First-principles data

| Compound | Symmetry | System | Functional | Calculated band gap [eV] |
|---|---|---|---|---|
| PbMgS2 | #160 | - | r2SCAN+rVV10 | 1.37 |
| ordered Ba0.5Ca0.5TiO3 | #123 | on the lattice of BaSrTi2O6 | r2SCAN | 2.17 |
| TaWS2Se2 | #187 | +3% biaxial strain in the (0001) plane, other dimensions held | r2SCAN+D3(BJ) | 0.00 |
| MoWO5 | #107 | at 10 GPa | PBE | 0.00 |
| Ag2TaNbO6 | R-3 | - | PBE | 1.52 |
| ZrWSe4 | #10 | - | PBE+D3(BJ) | 0.00 |
| WMo2Si6 | C222 | - | PBE0 | 1.10 |
| FeCo3 | #25 | -0.5% biaxial strain in the (001) plane | PBEsol | 0.00 |